Computed values

| formula | case | functional | remark | isotropic HFCC (115In) of the atom with the largest spin population, charge state 0 [MHz] |
|---|---|---|---|---|
| a P vacancy near the interface of HfO2 on In-terminated InP(001) | 4.9 Å into the InP from interface 2, the lower cation-terminated (001) face of InP against HfO2, at a site bonded to 4 In | HSE06 hybrid DFT | one site in one model; this method missed its lab check | 1179.1 |